DFT results

realgar (As4S4) [P21/c] by r2SCAN, without spin-orbit coupling, averaged at 300 K, over all directions => mean hole mass 1.38 mₑ
trigonal InGeAsO<sub>6</sub> [P-31c] by r2SCAN+rVV10, averaged at 300 K => mean hole mass 4.90 mₑ
monoclinic InAsO<sub>4</sub> [P2/c] by r2SCAN+rVV10, averaged at 300 K => mean hole mass 5.03 mₑ
Li3Zn2Be2Al3S10 [Pna21] by r2SCAN, averaged at 300 K, over all directions => mean hole mass 1.92 mₑ
Sr4BiO7 [P21] by r2SCAN+rVV10, without spin-orbit coupling, averaged at 300 K, over all directions => mean hole mass 4.51 mₑ
rhombohedral NaAlS<sub>2</sub> [R-3m] by r2SCAN+rVV10, without spin-orbit coupling, averaged at 300 K, over all directions => mean hole mass 1.17 mₑ
TlAg3F6 [P21/c] by r2SCAN+rVV10, averaged at 300 K => mean hole mass 9.56 mₑ
cubic As<sub>4</sub>S<sub>6</sub> [Fd-3m] by r2SCAN+rVV10, without spin-orbit coupling, averaged at 300 K, over all directions => mean hole mass 1.19 mₑ